DFT results

| compound | space group | system | method | density of states within about 0.4 eV of the Fermi level [states/eV per atom] |
|---|---|---|---|---|
| AgTi₂ZrN | #123 | neutral Ti-on-Ag antisite, 30-atom host supercell | HSEsol | 0.490 |